Pb, (0001)-oriented film, about 15 Å thick by DFT (LDA) → workfunction 4.12 eV
SnSiO4 (#82), (100) surface plane, 8.0 Å film by DFT (LDA) → γ_surf 0.56 J/m2